Cs$_2$NiCrS$_4$ (cesium nickel chromium sulfide) (space group Fddd) | r2SCAN+rVV10 | E$_f$: -1.04 eV atom⁻¹
Pt3Cd (space group Pm-3m) | r2SCAN | reflectivity (450 nm): 57 % | reflectivity (550 nm): 66 % | reflectivity (633 nm): 67 % | reflectivity (650 nm): 67 %
LaY$_2$N$_3$ (lanthanum yttrium nitride) (space group C2/m) | r2SCAN | K/μ: 1.52 | P-wave velocity V$_P$: 6.79 km/s | transverse acoustic velocity: 4.02 km/s | average elastic wave velocity v$_m$: 4.45 km/s | Debye temperature (Θ$_D$): 526 K | κ$_{ph}$,min: 1.3 W/mK
vacancy-ordered double perovskite Rb$_2$TeBr$_6$ (space group Fm-3m) | r2SCAN+rVV10 | mean atomic volume: 34.0 Å³ per atom